Calculated properties

r²SCAN run on AlSb (F-43m, #216), lattice Al atom given an initial recoil energy, bonded to 4 Sb, 144-atom cell at 0 K, kicked about 3° off [110], 38° from pointing at a bonded neighbour, on a line that passes 0.2 Å from the Al atom 4.4 Å ahead, one trajectory after a recoil of 11.9 eV (remark: not checked against measurements) finished: stored defect energy after relaxation = 2.58 eV
r2SCAN+rVV10 run on freestanding ZnO thin film with (0001) orientation and 10 cation layers derived from the wurtzite structure (P63mc), 2×2 cell, with 1 × (O²⁻ added on the positive face and O²⁻ taken off on the negative face) per 36 Å² cell (remark: not checked against measurements; the relaxation didn't fully converge) finished: surface stress σs parallel to the 6.46 Å side of the cell (+ tensile, − compressive) = 0.47 N/m, surface stress σs perpendicular to the 6.46 Å cell vector (negative if compressive) = 0.47 N/m, absolute off-diagonal component of the surface stress tensor, with one axis along the 6.46 Å cell edge = 0.01 N/m
r2SCAN+rVV10 run on antipolar Pbca-ZrO2 with 6.25% of the host cations replaced by lanthanum and 6.25% by niobium, clamped to the polar phase's (001) plane at +2% biaxial strain, in its own lowest orientation, one quasi-random Zr28La2Nb2O64 cell finished: volume per cation = 34.95 Å³, mean biaxial stress (tension positive) = 7.3 GPa
r2SCAN+rVV10 run on clean Si(111)(2×2), adatom–rest-atom model, N atom (bonded to 2 C, and to Si of the surface) of intact adsorbed pyridine, coverage 0.65 per nm² (remark: the real surface's full reconstruction is left out) finished: d_N-C = 1.41 Å, adsorbate–surface N–Si bond length = 1.81 Å, height above the topmost non-hydrogen atom of the adsorbate-free surface = 0.7 Å
RPBE on rescaled r2SCAN geometries run on TiC (Fm-3m, #225), F bound to the Ti vacancy, F next to 5 Ti and 2 C, host C displaced off the lattice sites, including the vacancy's formation, F taken from F2 gas, removed Ti referred to the pure element (remark: not checked against measurements) finished: E_sol (no ZPE) = 1.44 eV, energy of dissolution (r2SCAN ZPVE included) = 1.47 eV
r2SCAN-D4/SMD//B3LYP-D4 with no outer waters run on aqueous conversion of [Ce(C3H5O3)(H2O)7]²⁺ (tricapped trigonal prismatic, doublet, ligand bound by 1 alcohol OH and 1 carboxyl O, protonated at coordinated alcohol O) to [Ce(C3H5O3)(H2O)8]²⁺ (capped square antiprismatic, doublet, ligand bound by 1 carboxyl O, protonated at alcohol O), balanced by liquid water; ligand, in any protonation state: L-lactate (remark: not checked against measurements; Ce's f orbital was held fixed, which can move it by several kJ/mol) finished: standard-state Gibbs free energy change (25 °C) = 4.5 kJ/mol
r²SCAN run on zinc-blende AlAs (F-43m), Te on As's site next to interstitial H, in its lowest form at each charge (remark: not checked against measurements) finished: diagonal component of the isotropic elastic dipole tensor, P11 = P22 = P33 (charge state 0, positive for lattice expansion) = 5.9 eV
r2SCAN+rVV10 run on polar orthorhombic (Pca21) HfO2 with La on 12.5% of the cation sites, Si on 6.25% of the cation sites and compensating vacancies on 3.12% of the O sites, stress-free, one quasi-random Hf26La4Si2O62 cell (remark: not checked against measurements) finished: mean optical dielectric constant = 4.56
PBEsol on r2SCAN geometries run on TiSi (Pnma), Bi migration by the vacancy mechanism, on Si's site, paired with a vacancy of Si, axes b < c < a (remark: the same calculation in r2SCAN missed its lab check; an upper bound) finished: Ea for diffusion at constant cv = 2.54 eV
rev-vdW-DF2 run on CH3CNC(CH2)CH2* → CH3CNC(CH)CH2* + H* on Al/Cu-terminated θ-CuAl2(101) (remark: not checked against measurements) finished: reaction energy at infinite separation of the adsorbed species = 0.61 eV
PBE0-D3(BJ) on a saddle from the learned potential OrbMol-v2 run on protolytic elimination of HCl from WCl3I3 + HI to form WCl2I4 in the gas phase (remark: not checked against measurements; DFT didn't confirm this saddle) finished: singlet TS electronic energy with respect to the isolated reactants = 78.8 kJ/mol
r2SCAN+rVV10//rev-vdW-DF2 run on AlI3 adsorbed on Al-terminated Al3Ti(110) precovered with 3.6 N(CH3)2 per nm², 1.4 nm² cell (remark: the same calculation in rev-vdW-DF2 missed its lab check on clean surfaces; the layer rearranges into a higher form than its reference, and a lower one may exist; an adsorbed state may be short-lived; it may split as it lands) finished: change in adsorbate binding energy from the clean surface (positive = weakened, negative = strengthened) = 0.88 eV
HSE run on AlN, substitutional Ca on the Al site next to substitutional Zr on the Al site, charge +1, spin 1/2, about C1 symmetry, nucleus: Al with 4 N at 1.85 to 1.90 Å, 1.9 Å from the atom with the most spin, the higher in isotropic coupling's size of 2 such (remark: the isotropic part lacks core polarization) finished: aluminum-27 A-tensor principal value closest to zero = -26.8 MHz, intermediate-magnitude principal component of A(²⁷Al) = -29.0 MHz, principal ²⁷Al hyperfine coupling of largest magnitude = -29.7 MHz
GGA-PBEsol run on diffusion of the N vacancy along the Σ3 (112)[1-10] symmetric tilt grain boundary in rock-salt TiN (remark: not checked against measurements) finished: point-defect segregation energy from bulk TiN (negative if exothermic) = -0.44 eV
ωB97M-V/C-PCM//B3LYP-D4 with no outer waters run on conversion of [Cu(H2O)4]⁺ plus C10H8N2 to [Cu(C10H8N2)(H2O)2]⁺ plus 2 H2O in aqueous medium, ligand, in any protonation state: 2,2′-bipyridine (remark: the same calculation in ωB97M-V/SMD missed its lab check) finished: common logarithm of the equilibrium binding constant at 25 °C = 11.2
rev-vdW-DF2//r2SCAN+rVV10 run on amorphous SiO2 with 4.1 F per nm², ligand transfer F* + SiCl(CH3)3 → Cl* + SiF(CH3)3, which hands Cl to a top Si atom (originally bonded to 3 O and 1 F), 1.45 nm² cell (remark: r2SCAN+rVV10 missed its lab check on barriers; one patch of a glass that a learned potential made; the surface is metastable, as it has a lower form) finished: activation barrier relative to the adsorbed state = 1.70 eV, transition state energy with respect to the separated reactants = 1.34 eV, reverse barrier from the adsorbed products = 1.21 eV, effective activation energy Ea,eff (largest uphill climb from any state to a later one, desorption included) = 1.70 eV
r²SCAN run on O vacancy carrying 2 added H near the interface of an Al2O3 layer on As-terminated GaAs(001), 1.8 Å into the amorphous Al2O3 from interface 1, the upper As-terminated (001) face of GaAs against Al2O3 (remark: one site in one model; not checked against measurements) finished: reaction energy ΔE of passivation by atom exchange with H2 molecules, for a Fermi level in the middle of the GaAs band gap (ΔE < 0 if exothermic) = -0.41 eV
r2SCAN+rVV10 run on diamond(111), with one H on each top C atom, band of the antisymmetric Hf-N stretch of N bonded to two C and Hf (mixed with the torsion of CH3 bonded to N; skeletal bend at N bonded to two C and Hf; 2 modes per cell) at the reacting site after the step C-H* + Hf(NMe2)4 → C-Hf(NMe2)3* + HNMe2, 0.9 nm² cell (remark: the product may have lower forms; less sure, as it couples to atoms that were held) finished: intensity-weighted average harmonic wavenumber = 303 cm-1
r²SCAN run on amorphous In-Ga oxide (In:Ga = 2:1), Ga atom (bonded to 5 O; 3.54 Å from the defect) at an O vacancy holding one H (charge -1; as H on metal; the missing O was bonded to 3 In and 1 Ga; nearest metals In at 1.9 Å, Ga at 2.1 Å, In at 2.1 Å, In at 2.6 Å and In at 3.3 Å) (remark: such values missed their lab check; a learned potential made the glass; the structure isn't a minimum in HSE06; it may ionize in a larger cell; metals trap two of the electrons, and in HSE06 such forms are almost never as stable as charge +1) finished: ⁷¹Ga quadrupole coupling constant (C_Q) = 15.4 MHz, ηQ = 0.43
transition-state theory on RPBE with r2SCAN+rVV10's prefactor run on single Cu adatom on the Al(111) surface alloy with 25 at.% Ga in the outermost layer (remark: not checked against measurements; the adatom is metastable, as it's lower once it enters or rearranges the surface; the added element's arrangement is assumed) finished: hopping rate per path in the easiest direction at 25 °C = 9.5e+09 s⁻¹, hopping rate per path in the easiest direction at 100 °C = 3e+10 s⁻¹, hopping rate per path in the easiest direction at 250 °C = 1.1e+11 s⁻¹
r2SCAN molecular dynamics run on pristine In0.5Ga0.5As(110), recoil ejection of In from the surface, kick along the outward normal to the In atom, which has 3 In-As bonds to the surface and lies 0.71 Å below the highest atom, 1.46 nm² cell at 0 K, one trajectory after a recoil of 6.059 eV finished: ΔE_pot at 147.81 fs = 3.83 eV, ΔE_pot at 179.23 fs = 4.27 eV, ΔE_pot at 208.63 fs = 4.49 eV, ΔE_pot at 244.63 fs = 4.50 eV
HSE run on alpha-Al2O3, substitutional Sc on the Al site, net spin 0 μB at charge 0 and 1 μB at charge -1 (remark: from an extrapolated curve; such barriers missed their lab check, and real ones can be far lower) finished: Marcus barrier for electron capture in charge state 0 = 0.10 eV
HSE06-D3(BJ)//r2SCAN+rVV10 run on β-Si3N4(0001) with NH2 at 6.0 × 10¹⁴ cm⁻² and NH at 6.0 × 10¹⁴ cm⁻², reaction N-H* + N-B(NH2)2* → (N)2B(NH2)* + NH3 (condensation; following N-H* + BCl3 → N-BCl2* + HCl and then N-BCl2* + NH3 → N-BCl(NH2)* + HCl and then N-BCl(NH2)* + NH3 → N-B(NH2)2* + HCl; the grafted B is bonded to one NH of the surface), 1.50 nm² cell finished: theoretical thin-slab band gap including surface states before the reaction = 4.17 eV, highest occupied orbital energy E_HOMO of the unreacted slab (vacuum level at zero) = -4.91 eV, slab LUMO energy relative to vacuum before the reaction step = -0.74 eV, theoretical E_gap (thin slab, incl. surface states, after reaction, any gas product removed) = 4.19 eV, highest occupied orbital energy E_HOMO of the reacted slab (vacuum level at zero, any gaseous product desorbed) = -4.94 eV, vacuum-referenced LUMO level of the slab after the step and desorption of any gaseous product = -0.76 eV
r²SCAN run on amorphous oxide of In and Ga in the atomic ratio 1:5, O atom (bonded to 3 Ga; 3.36 Å from the defect) at an O vacancy (charge 0; the missing O was bonded to 3 Ga; nearest metals Ga at 1.5 Å, Ga at 1.6 Å, Ga at 2.3 Å, In at 3.5 Å and Ga at 3.7 Å) (remark: such values missed their lab check; a learned potential made the glass) finished: C_Q(¹⁷O) = 6.05 MHz, ηQ = 0.12
r²SCAN run on V_O–2F complex near the o-Hf0.5Zr0.5O2(100)/a-SiO2 interface, 0.7 Å into the orthorhombic Hf0.5Zr0.5O2 from interface 1 (remark: one site in one model; a lower state of another sort isn't counted; not checked against measurements) finished: binding energy (positive if bound) relative to 2 free F atoms (Fermi level at the VBM of orthorhombic Hf0.5Zr0.5O2) = 4.33 eV, binding energy (positive if bound) relative to 2 free F atoms (Fermi level at mid-gap of orthorhombic Hf0.5Zr0.5O2) = 8.78 eV
RPBE//r2SCAN+rVV10 run on fluorinated bixbyite In2O3(111), with 3.4 F per nm², ligand transfer F* + Al(CH3)3 → CH3* + AlF(CH3)2, which hands CH3 to a top In atom (originally bonded to 3 O and 3 F; already with 2 CH3 in place of as many F; already 2.7 Å from its original site), 1.78 nm² cell (remark: r2SCAN+rVV10 missed its lab check on barriers; a higher saddle may lie on the way; other bonds change too) finished: reverse barrier from the adsorbed products = 1.88 eV
r2SCAN+rVV10 run on amorphous GeSe2, reaction Ge-Se + NH3 → Ge-NH2 + H-Se of one molecule with one Ge-Se bond, at the bond with the lowest transition state found (remark: barely checked against measurements; a learned potential made the glass; probably about 0.2 eV too low, to judge by coupled cluster on molecules; a higher saddle may lie on the way) finished: ETS − E(lowest state of the molecule beside the bond) = 0.80 eV
r2SCAN+rVV10//rev-vdW-DF2 run on reaction Ru(chd)(CO)3* → Ru(chd)(CO)2* + CO* on Ru(10-15) precovered with 5.9 NH per nm², 1.69 nm² cell, chd: 1,3-cyclohexadiene (remark: the same calculation in rev-vdW-DF2 missed its lab check on clean surfaces' barriers; the layer rearranges into a higher form than its reference, and a lower one may exist; the search may have missed a lower arrangement of the layer) finished: transition-state energy relative to the gas-phase reactant = -3.02 eV
harmonic transition-state theory on optB88-vdW//rev-vdW-DF2 run on the reaction HCHO* → CH2* + O* on Mo(110) precovered with 2.9 (CH3)3CN per nm², 1.75 nm² cell (remark: the same calculation in rev-vdW-DF2 missed its lab check on clean surfaces' barriers) finished: log10 of the forward rate constant in s⁻¹ at 200 °C = 9.0, log10 of the forward rate constant in s⁻¹ at 300 °C = 9.7, log10 of the forward rate constant in s⁻¹ at 400 °C = 10.3, log10 of the reverse rate constant in s⁻¹ at 300 °C, per site at unit coverages = -6.7
PBEsol ΔSCF on r2SCAN+rVV10 geometries run on bare (111)-oriented rhodium surface, C atom (in CH3; bonded to 3 H, and to 3 Rh of the surface) of the adsorbed product of the step Pt(MeCp)Me3 → Pt(MeCp)Me2* + Me*, coverage 1.01 per nm² (remark: not checked against measurements; the product may have lower forms) finished: core-level C 1s binding-energy shift (relative to C bonded to 3 H and C in gaseous Pt(MeCp)Me3, after adding the adsorbate-free surface's work function) = -1.46 eV
HSE06-D3(BJ)//r2SCAN+rVV10 run on adsorbate-free monoclinic WO3(001), reaction AlMe3 → AlMe2* + Me* (dissociative adsorption), 1.08 nm² cell (remark: r2SCAN+rVV10 missed its lab check on barriers; charge probably enters the slab's conduction band, so it's sensitive to the k-mesh and method) finished: activation barrier relative to the adsorbed state = 0.76 eV, overall kinetic barrier (largest cumulative energy climb between any state and a later one) = 0.76 eV
r2SCAN+rVV10//rev-vdW-DF2 run on SiHCl2 on silicon-terminated tetragonal MoSi2(112) with a pre-existing (CH3)3CN coverage of 2.4 per nm², 1.65 nm² cell (remark: the same calculation in rev-vdW-DF2 missed its lab check on clean surfaces; the layer rearranges into a higher form than its reference, and a lower one may exist) finished: formation energy (gas-phase references: HCl, SiH4, H2) = -2.28 eV